Computed values

1. MnCrV4O12 in P1: r2SCAN+U electron DOS effective mass 11 m₀, N_c at 300 K 9.1e+20 cm^-3, energy difference from the first conduction band to the next with the same spin 0.12 eV, effective hole mass 3.1 m₀, hole DOS mass m_dh 3.5 m₀, effective DOS N_v (T = 300 K) 1.6e+20 cm^-3